Simulation summary

Na3Li2I5 (Imm2)
functional: LDA
remark: doubtful
hole mass (harmonic mean over directions): 0.985 m_e

AuBiW2O8 (P-1)
functional: MGGAC
hole mass (harmonic mean over directions): 2.778 m_e

Na2PoI6 (I4/m)
functional: PBEsol
remark: doubtful
hole mass (harmonic mean over directions): 1.331 m_e

SrMg2Si2O7 (Imm2)
functional: r2SCAN
remark: doubtful
hole mass (harmonic mean over directions): 3.400 m_e

NaMg2Cd2P3 (R-3m)
functional: PBEsol
hole mass (harmonic mean over directions): 0.141 m_e
shear modulus (Hill average): 27.26 GPa
Young's modulus (Hill average): 68.01 GPa
elastic constant C11: 112.4 GPa
elastic constant C12: 44.06 GPa

ZnHgS2 (I-42d)
functional: PBEsol
hole mass (harmonic mean over directions): 0.210 m_e
shear modulus (Hill average): 24.06 GPa
Young's modulus (Hill average): 64.70 GPa
elastic constant C11: 89.10 GPa
elastic constant C12: 60.67 GPa
elastic constant C13: 59.54 GPa

LaInS2 (P63/mmc)
functional: PBEsol
hole mass (harmonic mean over directions): 0.371 m_e
shear modulus (Hill average): 18.19 GPa
Young's modulus (Hill average): 47.88 GPa
elastic constant C11: 67.04 GPa
elastic constant C12: 32.05 GPa

CdSiF6 (Fm-3m)
functional: PBEsol
remark: doubtful
hole mass (harmonic mean over directions): 3.853 m_e

WRe2S2Se4 (Cm)
functional: r2SCAN+D3(BJ)
remark: doubtful: the gap is so narrow that the bands may be inverted
hole mass (harmonic mean over directions): 1.453 m_e

Ga5NP3As (Imm2)
functional: PBEsol
hole mass (harmonic mean over directions): 0.151 m_e
shear modulus (Hill average): 54.13 GPa
Young's modulus (Hill average): 135.9 GPa
Poisson's ratio (Hill average): 0.255
Vickers hardness (empirical estimate): 8.174 GPa

Si2STeSe2 (Cm)
functional: rVV10
hole mass (harmonic mean over directions): 1.770 m_e
highest zone-centre vibration of the computed cell: 504.7 cm⁻¹
energy of mixing from Si2SSe3 and Si2STe3 in the Cm structure: 10.12 meV/atom

AsSBr (P63mc)
functional: r2SCAN+D3(BJ)
hole mass (harmonic mean over directions): 0.971 m_e

FrAlTe2 (P63/mmc)
functional: mBEEF
hole mass (harmonic mean over directions): 0.537 m_e

RbKSeS (P3m1)
functional: LDA
hole mass (harmonic mean over directions): 2.028 m_e

FrCsRb2Pt2H4 (Amm2)
functional: r2SCAN
remark: doubtful
hole mass (harmonic mean over directions): 1.120 m_e

AlSiSe (R-3m)
functional: r2SCAN+rVV10
hole mass (harmonic mean over directions): 0.407 m_e

AlSbSiSe (P3m1)
functional: LDA
hole mass (harmonic mean over directions): 0.315 m_e

Cs2ZnCl4 (I4/mmm)
functional: r2SCAN
remark: doubtful
hole mass (harmonic mean over directions): 1.361 m_e

Lu2Si2O7 (Fd-3m)
functional: r2SCAN
hole mass (harmonic mean over directions): 1.347 m_e

B2NP (I-42d)
functional: r2SCAN
hole mass (harmonic mean over directions): 0.816 m_e

FrTl2NbSe3S (Cm)
functional: r2SCAN
hole mass (harmonic mean over directions): 0.667 m_e
highest zone-centre vibration of the computed cell: 428.1 cm⁻¹
energy of mixing from FrTl2NbS4 and FrTl2NbSe4 in the I-42m structure: -3.636 meV/atom

SnGe3O6 (R3)
functional: r2SCAN+rVV10
hole mass (harmonic mean over directions): 0.820 m_e
highest zone-centre vibration of the computed cell: 672.4 cm⁻¹
energy of mixing from Sn2O3 and Ge2O3 in the R-3 structure: 64.39 meV/atom

AgRhS2 (R3m)
functional: r2SCAN
remark: doubtful
hole mass (harmonic mean over directions): 1.845 m_e

BaPbZr2O6 (Imm2)
functional: r2SCAN
hole mass (harmonic mean over directions): 1.224 m_e
highest zone-centre vibration of the computed cell: 795.6 cm⁻¹